Computed values

Mn2AsPSe6, sheet; DFT-PBEsol (remark: doubtful); work function 4.7 eV
ordered SnTe0.75Se0.25, isolated sheet, with the lattice vectors of Ge4Te3Se; DFT (LDA) (remark: doubtful); work function 3.9 eV
LaTe6Y, isolated sheet, biaxially strained in plane by +3%; DFT-PBE; work function 5.1 eV
WSe2, sheet; DFT (r2SCAN); work function 4.4 eV
S2Ta, isolated sheet, biaxially strained in plane by +4%; DFT (r2SCAN); work function 5.1 eV
CoNiO4, sheet, +2% uniaxial strain along a shortest lattice vector; DFT-PBEsol; work function 7.6 eV
CeTe3, isolated sheet, biaxially strained in plane by -1%; DFT (LDA); work function 4.7 eV
In2SSeTe, isolated sheet; PBE+SOC (remark: doubtful); work function 5.6 eV